Mg8Sc15InO32 in R-3m was studied in r2SCAN0, where its magnetic moment equals 0.00 μB per atom.